First-principles data

Q: What does optB88-vdW on rev-vdW-DF2 geometries give for an ordered monolayer of the phosphonic acid C6H2F5O3P (R-PO(OH)2 → RPO3H* + ½ H2, R = pentafluorophenyl) on bare RuAl(110) surface (3.99 molecules per nm², 2 per cell) (remark: not checked against measurements; r2SCAN+rVV10's magnetism here may be an artefact; noisy by about 0.05 eV)?
A: The work function of the surface without the monolayer is 4.92 eV.

Task: estimate the BEEF-vdW on rev-vdW-DF2 geometries result for an ordered monolayer of the thiol C4H10S (R-SH → RS* + ½ H2, R = butyl) on clean titanium (0001) surface (5.39 molecules per nm², 2 per cell) (remark: not checked against measurements; r2SCAN+rVV10's magnetism here may be an artefact).
Answer: work function of the surface without the monolayer 4.53 eV

Q: What does optB88-vdW on rev-vdW-DF2 geometries give for an ordered monolayer of C6H6O (R-OH → RO* + ½ H2, R = phenyl) on clean tungsten (110) surface (4.04 molecules per nm², 2 per cell) (remark: not checked against measurements; noisy by about 0.05 eV)?
A: The work function of the surface without the monolayer is 5.06 eV.

Q: What does optB88-vdW on rev-vdW-DF2 geometries give for an ordered monolayer of the phosphonic acid C12H27O3P (R-PO(OH)2 → RPO3H* + ½ H2, R = dodecyl) on bare ZrN(100) (3.82 molecules per nm², 2 per cell) (remark: not checked against measurements; noisy by about 0.05 eV)?
A: The work function of the surface without the monolayer is 2.70 eV.